Simulation summary

[RPBE//rev-vdW-DF2] the reaction Me-amd* → CH3NC(CH3)NCH2* + H* on Al/Sc-terminated Al3Sc(111), Me-amd: N,N'-dimethylacetamidinate: activation barrier from the adsorbed reactant = 1.16 eV
[CCSD(T)//ωB97X-D3(BJ)] gaseous VS2, name: vanadium disulfide (remark: not checked against measurements; a large triples correction; spin-contaminated): adiabatic ionization energy (the cation is rearranged) = 8.16 eV
[PBE0-D3(BJ)/SMD//B3LYP-D4] the aqueous reaction CH3C(O)OOH + GeH2(OH)(GeH3) → CH3COOH + GeH2(OH)(OGeH3), undissociated molecules at 1 mol/L in pure water, no explicit solvent (remark: checked against only a few measurements): Gibbs energy of reaction at 25 °C = -355.2 kJ/mol
[rev-vdW-DF2//r2SCAN+rVV10] pristine m-HfO2(-111) after substitution of S for 1.5 O/nm², reaction O(surface) + H2S(g) → S(surface) + H2O(g), 1.31 nm^2 surface supercell (remark: not checked against measurements): mean reaction energy (from zero up to this coverage) = -0.27 eV, mean reaction energy (from 0.8 per nm² up to this coverage) = -0.21 eV
[r2SCAN+SOC] LuRh3C (lutetium rhodium carbide) [#221], structure optimized with r2SCAN: product ρλ of resistivity and mean free path (constant mean free path) = 116 ×10⁻¹⁶ Ω m²
[HSE06-D3(BJ)//r2SCAN+rVV10] a-SiO2 slab with 4.1 surface OH per nm², full inhibitor layer of 2,2,6,6-tetramethyl-3,5-heptanedione (enol) (bound by Hthd + OH* → C11H19O2* + H2O), in-plane cell area 1.45 nm², areal density of 1.4 molecules/nm² (remark: r2SCAN+rVV10 missed its lab check on layers' densities and losses; one patch of a glass that a learned potential made; the full layer is unfavourable at 200 °C and 100 Pa; the slab has a lower form): mean reaction energy per molecule = -0.10 eV, reaction energy of putting back the most weakly held molecule = 0.13 eV
[PBEsol on r2SCAN+rVV10 geometries] short-circuited metal-insulator-metal stack (metal: Al(111), insulator: wurtzite Al0.67Sc0.33N(0001)), 8 cation planes thick, ordered alloy with zigzag chains of the rarer cation, fcc Al strained to fit the film, abrupt single-domain model, with 1/3 F added for each outermost cation at its top interface, polarized toward the top interface (remark: the same calculation in HSE06 missed its lab check; an electrode reconstructed): electron barrier (interface that the polarization points away from) = 0.55 eV, electron barrier (interface that the polarization points toward) = 0.46 eV, hole barrier (interface that the polarization points away from) = 2.17 eV, hole barrier (interface that the polarization points toward) = 2.25 eV
[r2SCAN+rVV10] monoclinic La:HfO2 (space group P21/c) with 6.25% La on the cation sublattice, 1.56% compensating vacancies on the O sublattice and sequential dopant filling of adjacent cation layers perpendicular to the polar phase's c axis, Hf30La2O63 supercell, zero stress (remark: not checked against measurements): shortest edge of the pseudocubic cell = 5.133 Å, middle edge of the pseudocubic cell = 5.216 Å, longest edge of the pseudocubic cell = 5.280 Å
[scalar-relativistic LDA] chlorine–bromine neutral-atom pair in isolation, CM-frame energies, classical scattering off the repulsive wall of the lowest electronic state found (remark: not checked against measurements): momentum-transfer cross section (at 100 eV) = 3.83 Å², momentum-transfer cross section (at 300 eV) = 2.28 Å², momentum-transfer cross section (at 1000 eV) = 1.11 Å², momentum-transfer cross section (at 3000 eV) = 0.530 Å²
[r2SCAN+rVV10//rev-vdW-DF2] breakdown of Ir(C2H4)F5 already adsorbed on iridium (111) into IrF5* and C2H4* (remark: this method puts whole depositions too far uphill): reaction energy (each species adsorbed separately) = -0.35 eV
[PBEsol on HSE06 geometries] monoclinic zirconium(IV) oxide [#14], F-H pair (F_i–H_i), charge +1, spin 1/2, about C1 symmetry, nucleus: Zr with 7 O at 2.07 to 2.24 Å, 2.19 Å from the atom with the most spin: quadrupole coupling eQVzz/h of ⁹¹Zr = -33.8 MHz, net spin on the atom (in its Voronoi cell) = -0.013 electrons
[r2SCAN+rVV10] hydrogen-terminated germanium (100)-(2×1) with one hydrogen atom at each end of every dimer, band of the antisymmetric C-H stretch of CH3 bonded to C (6 modes per cell) at the reacting site after the step Ge-H* + Hf(NEtMe)4 → Ge-Hf(NEtMe)3* + HNEtMe, supercell cross-section 1.3 nm² (remark: the product may have lower forms): mean length of the stretching bonds = 1.093 Å, Cartesian force constant between the bond's two atoms (along the bond) = 29.8 eV/Å²